Computed values

Task: estimate the PET-OMat-S (machine-learned potential) result for rhombohedral intermetallic Mo$_6$Al$_7$ [R$\bar{3}$m].
Answer: polycrystalline shear modulus in the Voigt-Reuss-Hill approximation 90.99 GPa, E$_{VRH}$ 229.8 GPa, elastic stiffness coefficient c$_{11}$ 298.8 GPa, elastic stiffness coefficient c$_{12}$ 90.22 GPa, elastic stiffness coefficient c$_{13}$ 87.63 GPa and elastic stiffness coefficient c$_{33}$ 326.5 GPa

Q: What does MACE-MPA-0 (machine-learned potential) give for orthorhombic intermetallic V$_4$Pt [Fmmm] (at p = 12 GPa)?
A: The polycrystalline shear modulus in the Voigt-Reuss-Hill approximation is 61.66 GPa, the E$_{VRH}$ is 171.3 GPa, the Hill-averaged Poisson ratio is 0.389, the aggregate compressional wave velocity V$_P$ is 5.795 km/s, the speed of sound (shear waves, polycrystal) is 2.471 km/s and the θ$_D$ from the mean sound velocity is 352.6 K.